## cesium rubidium bromide (Cs5RbBr6) [No. 10], -1.6% strain applied along the [100] axis
DFT-PBE results
remark: doubtful
reciprocal of the direction-averaged inverse hole effective mass: 1.398 m₀